DFT results

* scandium aluminate (R3c), substitutional Cd on the Al site, 1/8 substitution: DFT-PBE cell parameter a 5.168 Å, c-axis lattice parameter 13.68 Å, average distance from the dopant site to its 6 nearest neighbors 2.231 Å, relative change in volume per atom 4.968 %
* AuCuSn2 intermetallic (Pnnm): DFT-PBE cell parameter a 5.330 Å, unit cell dimension b 7.408 Å, c-axis lattice parameter 4.390 Å, ρ 9.541 g/cm^3, ⟨d_NN⟩ 2.721 Å, minimum distance between any two atoms 2.665 Å
* Zn4Cd2S3Te3 (Cm): DFT-r2SCAN cell parameter a 13.85 Å, unit cell dimension b 4.183 Å, c-axis lattice parameter 11.81 Å
* lithium thiogallate (P-3m1), substitutional Cl on the S site, 1/18 substitution: DFT-PBEsol cell parameter a 3.523 Å, c-axis lattice parameter 6.064 Å, average distance from the dopant site to its 6 nearest neighbors 2.657 Å, relative change in volume per atom 1.142 %
* AlTi4C2As (P-6m2), substitutional Si on the Al site, 1/4 substitution: DFT-r2SCAN cell parameter a 3.124 Å, c-axis lattice parameter 12.76 Å, average distance from the dopant site to its 12 nearest neighbors 2.972 Å, relative change in volume per atom -1.027 %
* Ge3Si3N8 (P-6), Sb substituting for Ge, 1 in 6: DFT-PBEsol cell parameter a 7.877 Å, c-axis lattice parameter 3.039 Å, average distance from the dopant site to its 4 nearest neighbors 2.045 Å
* AlGa2As2P (I-4m2): DFT-PBE cell parameter a 4.003 Å, c-axis lattice parameter 16.98 Å
* calcite-type GaBO3 (R-3c), Ge substituting for B, 1 in 8: DFT-r2SCAN cell parameter a 4.630 Å, c-axis lattice parameter 14.30 Å, average distance from the dopant site to its 3 nearest neighbors 1.771 Å, relative change in volume per atom 3.270 %